DFT results

r2SCAN+rVV10 predicts that a Si atom (in ClHSi; bonded to H and Cl, and to 2 O of the surface) of the adsorbed product of the step O-H* + O-SiHCl2* → (O)2SiHCl* + HCl (earlier: SiHCl3 binds at O-H and loses Cl as HCl) on amorphous SiO₂ bearing 4.1 OH groups per square nanometer (coverage 0.69 per nm²) (remark: one small patch, and a learned potential made the glass; the surface is metastable, as it has a lower form; the product may have lower forms) has a bond length d(Si-H) of 1.46 Å, a bond length d(Si-Cl) of 2.02 Å, a minimum adsorbate–substrate bond length d(Si–O) of 1.62 Å, a maximum Si–O bond distance to the substrate of 1.64 Å and a vertical offset Δz from the highest non-H atom of the pre-adsorption surface of 0.2 Å.
r2SCAN+rVV10 gives a surface Si atom (bonded to H and 2 Si, and to Cl of the adsorbate; level with the adsorbate-free surface's top heavy atom) beside reacted SOCl2 (split into ClOS (on Si) and Cl (on Si)) on H-terminated Si(100)-(2×1) (one H per dimer atom) (coverage 0.85 per nm²) (remark: other products may be lower) a bond length d(Si-H) of 1.49 Å, a d_Si-Si of 2.35 Å and a Si–Cl bond length to the adsorbate of 2.08 Å.
DFT (r2SCAN) predicts that Si on Hf's site next to interstitial H in monoclinic HfO2 [P21/c] (charge -1, C1 symmetry) has a Si–H bond length at the defect of 1.397 Å and a total spin moment m_spin of 0 μ_B.